Computed values

| formula | space group | case | theory | result |
|---|---|---|---|---|
| MgAlFe₂Ni₄C₂ | I4/mmm, no. 139 | - | r²SCAN | density of states within about 0.4 eV of the Fermi energy 0.495 states/eV per atom; maximum zone-centre vibrational frequency of the computational cell 851.5 cm-1; Poisson's ratio ν_H in the Hill approximation 0.286; longitudinal acoustic velocity (polycrystalline average) 7.364 km/s; speed of sound (shear waves, polycrystal) 4.030 km/s; Debye temperature from elastic constants 611.6 K |
| PtAg₂Cu₄(112̄0) slab | R3m, no. 160 | t_film = 4.1 Å | GGA-PBEsol | density of states within about 0.2 eV of the Fermi energy 0.556 states/eV per atom |